Task: estimate the r²SCAN+rVV10 result for a wurtzite AlN(0001) capacitor with short-circuited Pt(111) electrodes (8 cation planes thick, fcc Pt strained to fit the film, single domain, with 1/3 F added for each outermost cation at its top interface, polarized toward the top interface) (remark: not checked against measurements; an electrode reconstructed).
Answer: electric field across the film thickness (negative when opposing the polarisation) -3.4 MV/cm

Q: What does RPBE on r²SCAN+rVV10 geometries give for the NbN/o-HfO2/NbN stack in short circuit ((001)-oriented Pca2_1 film, N-terminated (111) electrodes) (t_FE = 8 cation layers, B1-NbN strained to the FE lattice, abrupt monodomain model, P vs. cubic fluorite) (remark: not checked against measurements; an electrode reconstructed)?
A: The electric field across the film thickness (negative when opposing the polarisation) is 7.9 MV/cm.